{"formula": "Sn2Ge3Si3", "sg": "P1", "xc": "PBE", "electronic density of states near the Fermi level (within about 0.4 eV) [states/eV per atom]": 0.060}
{"formula": "CuPt-ordered GaAlAs2(11-20)", "case": "d_slab = 18.0 Å", "xc": "PBE+D3(BJ)", "computed E_g [eV]": 0.89}
{"formula": "CaTiO2Te", "sg": "P3m1", "xc": "PBE", "E_form [eV atom⁻¹]": -2.26}
{"formula": "HfO2", "case": "(010) thin film, thickness ~8 Å, Zr replacing the outermost Hf atoms", "xc": "PBEsol", "average distance from each atom to its closest neighbor [angstrom]": 2.011, "z_max − z_min of the atomic positions [angstrom]": 6.780, "nearest-neighbour separation between a substitutional atom and the host film [angstrom]": 1.925}
{"formula": "HfZrN2", "sg": "P-6m2", "case": "(11-20) surface, 4.8 Å film", "xc": "PBE", "γ_surf [J/m^2]": 2.43}
{"formula": "WMoO6", "sg": "Pm", "case": "ultrathin sheet, 2-layer slab", "xc": "r²SCAN", "remark": "doubtful", "ionisation energy [eV]": 8.08}
{"formula": "CoSbS(001)", "sg": "P213", "case": "d_slab = 11.5 Å", "xc": "PBEsol", "remark": "doubtful: the gap is so narrow that the bands may be crossed or inverted", "computed E_g [eV]": 0.12, "observed": "bulk CoSbS (Pbca): band gap = 0.69 eV (thermal gap from high-temperature resistivity, Arrhenius fit of resistivity)"}
{"formula": "RuO2", "case": "(100) thin film, thickness ~11 Å, S replacing the outermost O atoms", "xc": "PBEsol", "average distance from each atom to its closest neighbor [angstrom]": 1.961, "z_max − z_min of the atomic positions [angstrom]": 12.24, "nearest-neighbour separation between a substitutional atom and the host film [angstrom]": 2.255}